Calculated properties

* gallium arsenide (GaAs) [F4̄3m], ordered alloy with Y on 1 of 8 Ga sites, charge-neutral Ga₇YAs₈ cell with F4̄3m symmetry, under [111] uniaxial tensile stress, remaining stresses zero: r2SCAN length of the most stretched Ga–As bond at 0% tensile strain 2.514 angstrom, length of the most stretched Ga–As bond at 1% tensile strain 2.534 angstrom, length of the most stretched Ga–As bond at 2.5% tensile strain 2.566 angstrom, length of the most stretched Ga–As bond at 5% tensile strain 2.628 angstrom, length of the most stretched Ga–As bond at 7.5% tensile strain 2.706 angstrom, length of the most stretched Ga–As bond at 10% tensile strain 2.805 angstrom